Computed values

* Mo vacancy in a stack of amorphous Al2O3 between Mo(110) electrodes, located in the electrode at a distance of 4.4 Å from interface #1, CN = 14 (Mo), areal concentration 8.9×10¹³ cm⁻²: r²SCAN (remark: one site in one model) smallest Mo-Mo separation across the vacancy 2.63 angstrom